Computed values

[DD-RSH-CAM] HfZrO4 in P-1, Si on O's site, an ordered alloy, on the 2i site with 1 Hf + 2 Zr + 1 O neighbours at a mean 2.20 Å (remark: this charge state isn't settled): nearest-neighbour Si–Hf distance, charge state -4 = 2.43 angstrom, Si dopant offset from the lattice site at q = -4 = 1.31 angstrom